Calculations on ordered Li0.5Na0.5PbCl3 (R3) (R3 order with 25% unlike pairs) with DFT (PBEsol) yield a relative energy taking the R3 atomic ordering with 100% unlike-species pairs as zero of 13.18 meV per atom.